First-principles data

Formula	Space group	Case	Functional	Remark	Result
2H-TaS₂	-	Pb(Ta), 1-in-8 replacement	r2SCAN meta-GGA	doubtful: the cells may differ in a second way, such as a distortion that only some of them made, so their differences needn't come from the stated change	mean density of states in a window of roughly ±0.4 eV centred on E_F 0.518 states/eV per atom
Al₄RuTaTi₂	Pmm2	vanadium atom occupying a Ta lattice site, 1-in-4 replacement	DFT (PBEsol)	-	mean density of states in a window of roughly ±0.4 eV centred on E_F 0.695 states/eV per atom
Al6N4PSb	Cm	neutral N vacancy (site 3 of 4), 24-atom cell	r2SCAN+SOC	-	mean density of states in a window of roughly ±0.4 eV centred on E_F 0.122 states/eV per atom
SnTa₃	Pm-3n	Ru(Sn), 1-in-8 replacement	optPBE-vdW	-	mean density of states in a window of roughly ±0.4 eV centred on E_F 0.943 states/eV per atom
Cu₅NiCo₂	Pmm2	-	DFT (PBEsol)	-	mean density of states in a window of roughly ±0.4 eV centred on E_F 0.786 states/eV per atom; spin polarisation near the Fermi level -40.43 %; largest local magnetic moment (spin contribution) 1.617 μB
ordered Hf₁.₅Ti₁.₅CN₂	P3m1	Mo(Hf) (site 2 of 3), 1-in-12 replacement	DFT (PBEsol)	-	mean density of states in a window of roughly ±0.4 eV centred on E_F 0.301 states/eV per atom
μ-Co₇Ta₆	-	-	DFT (PBEsol)	-	mean density of states in a window of roughly ±0.4 eV centred on E_F 1.179 states/eV per atom; isotropic shear modulus μ (Hill approximation) 119.7 GPa; E_Hill 310.7 GPa; elastic modulus C11 438.1 GPa; elastic modulus C12 171.6 GPa; elastic modulus C13 154.3 GPa
MgNi3B	Pm-3m	neutral Ni-on-Mg antisite, 35-atom cell	AM05	doubtful: the average over energy may be far from the value at the Fermi level itself, and can even change the other way	mean density of states in a window of roughly ±0.4 eV centred on E_F 0.658 states/eV per atom
cubic MoBaO₃	-	-	TM	-	mean density of states in a window of roughly ±0.4 eV centred on E_F 0.419 states/eV per atom
IrSc₂	Fd-3m	-	sX-LDA	-	mean density of states in a window of roughly ±0.4 eV centred on E_F 0.678 states/eV per atom
CuPd₂Ta	I4/mmm	neutral Cu(Pd), 32 atoms/cell	r2SCAN meta-GGA	-	mean density of states in a window of roughly ±0.4 eV centred on E_F 0.563 states/eV per atom
Rh2NiAl4	R-3m	neutral Ni interstitial, 28-atom cell	HSE06 hybrid DFT	-	mean density of states in a window of roughly ±0.4 eV centred on E_F 0.240 states/eV per atom
Nb₂TaTiC₃	R3m	neutral Vac(C) (site 3 of 3), 28 atoms/cell	MGGAC	-	mean density of states in a window of roughly ±0.4 eV centred on E_F 0.336 states/eV per atom
ScPd2Pb	Fm-3m	-	WC	-	mean density of states in a window of roughly ±0.4 eV centred on E_F 0.488 states/eV per atom
ordered Mg₀.₅Zn₀.₅La₂	P4/mmm	-	DFT (PBEsol)	-	mean density of states in a window of roughly ±0.4 eV centred on E_F 1.199 states/eV per atom
Sn5Ge7	P3	As substituting for Ge (next to 1 Ge and 3 Sn), 1 in 21	DFT-LDA	-	mean density of states in a window of roughly ±0.4 eV centred on E_F 0.200 states/eV per atom